{"compound": "InAuSSe", "space_group": "#160", "method": "PET-OMat-S (machine-learned potential)", "volume [Å³/atom]": 21.4}
{"compound": "SnPbBi2O6", "space_group": "#148", "method": "DFT (PBEsol)", "density [g/cm³]": 8.589, "mean distance to the nearest neighbour [Å]": 2.174, "lattice constant a [Å]": 6.242, "lattice constant c [Å]": 14.44, "mean distance from the Bi site to its 6 nearest neighbours [Å]": 2.392}